Computed values

- interstitial O in amorphous In-Ga-Zn-O with an In:Ga:Zn atomic ratio of 1:3:2, site average: DD-PBE0 (remark: a learned potential made the glass; not checked against measurements; it may sooner change its charge at most sites; a lower hop is often missed) lowest single-hop barrier (charge 0, the O-O bond passes to another pair of O) 1.55 eV
- Cl_i in a-InGaZnO$_{4}$, site average: DFT-r2SCAN (remark: a learned potential made the glass; not checked against measurements; a lower hop is often missed; one hop doesn't show how mobile it is) lowest E$_{m}$ for one Cl hop, q = -1 1.20 eV